Calculated properties

compound  space group  method  result
RuRh  C2/m  r2SCAN meta-GGA  density 12.44 g/cm3; energy relative to competing phases 21 meV per atom; atomisation energy per atom 5.86 eV per atom; density of states at the Fermi level 1.14 per eV per atom
Sr2Cu2Ga  Immm  r2SCAN meta-GGA  density 5.10 g/cm3; atomisation energy per atom 3.04 eV per atom; density of states at the Fermi level 0.582 per eV per atom